Computed values

We ran the study of doping limits (r2SCAN, against HSE06's band edges) on Pt4BaAs6 in C2/c and found that its n-type doping limit below the conduction band minimum is -0.64 eV, its p-type doping limit above the VBM is -1.04 eV and its min(n-type doping limit below CBM, p-type doping limit above VBM) is -1.04 eV.
When OsSn2Pt3Te6 in P-3m1 is calculated with r2SCAN+rVV10, the theoretical density is 9.96 g cm⁻³, the signed distance to the hull of all other phases (positive above) is 131 meV atom⁻¹, the cohesive energy of the solid is 4.38 eV per atom and the DOS at the Fermi level is 0.21 per eV per atom.
We ran DFT (r2SCAN) on AgY4Se3 in R-3m and found that its V/N is 25 Å³/atom.
When orthorhombic Sr2Ge in Pnma is calculated with py-sc-fermi, on r2SCAN's energies with HSE06's band edges, the common logarithm of the number of conduction electrons per cubic centimetre at 300 K is 19.8, the E_CBM − E_F (T = 300 K) is -0.15 eV and the common logarithm of the dissolved donor density N_D in atoms per cubic centimetre is 19.8.
When Al4Ge2O9HF3 in Pc (gap: HSE06, wavelength: 589, thickness: 500) is calculated with r2SCAN with independent particles and HSE06's gap, at 589 nm, the refractive index at 589 nm (for photon energies below the direct gap) is 1.66 and the Δn at 589 nm (for hν < direct E_g) is 0.007.
We ran DFT (r2SCAN) on the (11-20) surface of CdAlSbSe in R3m and found that its E_surf is 0.5 J/m^2.
We ran DFT (r2SCAN) on Ta12Bi3AgO36 in P1 and found that its max. atomic moment is 0.41 μ_B and its magnetization is 0.03 T.
When HfCu2Ba2Se5 in C2/m is calculated with DFT (r2SCAN), the computed smallest direct gap is 0.49 eV.
We ran DFT (r2SCAN) on NiGdSb2 in P4/nmm and found that its theoretical density is 8.45 g cm⁻³, its signed distance to the hull of all other phases (positive above) is 54 meV atom⁻¹, its cohesive energy of the solid is 4.19 eV per atom and its DOS at the Fermi level is 0.55 per eV per atom.
We ran r2SCANh on CuAg7B24O40 in P1 and found that its net magnetization is 0.0 μB/atom.
When a Mn interstitial in sinoite (Si2ON2) is calculated with the study of a defect (r2SCAN, against HSE06's band edges), the mid-gap defect formation energy in the most favourable chemical-potential limit is 2.81 eV and the ΔE_f of the interstitial (E_F at mid-gap, μ of the pure element) is 2.76 eV.
We ran DFT (r2SCAN) on AlNb3C in Cmcm and found that its V/N is 15 Å³/atom.
We ran r2SCAN+rVV10 on Nb2CuS4 in P3m1 and found that its B_0 is 70 GPa.
We ran r2SCAN+rVV10 on a (121) slab of RuTa4 in I4/m and found that its E_vac − E_F is 4.7 eV.
We ran DFT (r2SCAN) on Nb2LiO5 in Cmcm and found that its computed band gap E_g is 0.0 eV.
When β-VAgO3 in Cm is calculated with hybrid DFT (HSE06), the computed band gap E_g is 2.9 eV.